vdW-DF2 gives monoclinic Cs1 H1 Se1 (P2$_{1}$/m) a hole mass (harmonic mean over directions) of 0.906 m_e.

DFT-r2SCAN gives cubic C6 Hg1 N6 Ni1 (Fm$\bar{3}$m) a hole mass (harmonic mean over directions) of 1.043 m_e, a shear modulus (Hill average) of 6.43 GPa, a Young's modulus (Hill average) of 18.45 GPa, an elastic constant C11 of 64.08 GPa and an elastic constant C12 of 39.22 GPa.